Simulation summary

Within LDA, orthorhombic TiOF2 [Cmmm] (on the lattice of NbOF2) is found to have a shear modulus (VRH average) of 63.43 GPa, a Young's modulus (Voigt–Reuss–Hill average) of 150.4 GPa, an elastic tensor component C11 of 196.0 GPa, an elastic tensor component C12 of 2.95 GPa and an elastic tensor component C13 of 3.89 GPa. Within EAM (force field), TiCoPtAl [I-4m2] (remark: doubtful: it relaxed to a cell whose proportions differ from the given one's by over 8%) is found to have a minimum optical phonon frequency ω_min at the Γ point (imaginary modes negative) of 144.3 cm⁻¹.